Simulation summary

We ran r2SCAN+rVV10 on ZrNiGe (Pnma) and found that its mean density of states in a window of roughly ±0.4 eV centred on E_F is 0.428 states/eV per atom.
When intermetallic Lu2NbVCo8 (P-4m2, #115) (superlattice with a 1 + 1 repeat) is calculated with DFT (PBEsol), the mean density of states in a window of roughly ±0.4 eV centred on E_F is 1.415 states/eV per atom and the spin polarisation in the vicinity of the Fermi level is -20.55 %.
When intermetallic LaNiCu2 (R3m, #160) is calculated with HSE06 hybrid DFT, the mean density of states in a window of roughly ±0.4 eV centred on E_F is 0.423 states/eV per atom.
When Ti2CO (P4/mmm, #123) is calculated with HSE06 hybrid DFT, the mean density of states in a window of roughly ±0.4 eV centred on E_F is 0.349 states/eV per atom.